DFT results

[vdW-DF3-opt1] ordered In0.6Al0.4P (R-3m): electronic DOS in a window of about ±0.2 eV centered on the Fermi energy = 0.475 states/eV per atom
[DFT (PBEsol)] AgInTe2 (P3m1), -1.6% biaxial strain in the (0001) plane: electronic DOS in a window of about ±0.2 eV centered on the Fermi energy = 0.199 states/eV per atom, mean Fermi speed = 2.870 10⁵ m/s, strain energy Es = 4.174 meV per atom, mean in-plane stress σ∥ (positive = tensile) = -1.249 GPa
[hybrid DFT (HSE06)] MnCu3Te4 (P-42m), on the lattice of MnFe3Te4: electronic DOS in a window of about ±0.2 eV centered on the Fermi energy = 0.426 states/eV per atom, spin polarisation in the vicinity of the Fermi level = 12.18 %, highest spin moment of any atom = 4.063 μ_B
[DFT (r2SCAN)] Mn2CuPdNi2 (P4/mmm), at 4 GPa: electronic DOS in a window of about ±0.2 eV centered on the Fermi energy = 0.336 states/eV per atom, spin polarisation in the vicinity of the Fermi level = -13.89 %, highest spin moment of any atom = 3.895 μ_B
[TPSS] Ta4Fe5Ge (P4/mmm): electronic DOS in a window of about ±0.2 eV centered on the Fermi energy = 0.683 states/eV per atom, spin polarisation in the vicinity of the Fermi level = 60.56 %, highest spin moment of any atom = 1.251 μ_B
[DFT (r2SCAN)] W4Fe5Ge (P4/mmm): electronic DOS in a window of about ±0.2 eV centered on the Fermi energy = 0.638 states/eV per atom, spin polarisation in the vicinity of the Fermi level = 8.19 %, highest spin moment of any atom = 2.258 μ_B
[optB88-vdW] MoPtSi (Cmmm): electronic DOS in a window of about ±0.2 eV centered on the Fermi energy = 0.600 states/eV per atom
[DFT (r2SCAN)] shandite-type Ni3In2Se2, +2% biaxial strain in the (0001) plane, other dimensions held: electronic DOS in a window of about ±0.2 eV centered on the Fermi energy = 0.518 states/eV per atom, strain energy Es = 6.928 meV per atom, mean in-plane stress σ∥ (positive = tensile) = 3.247 GPa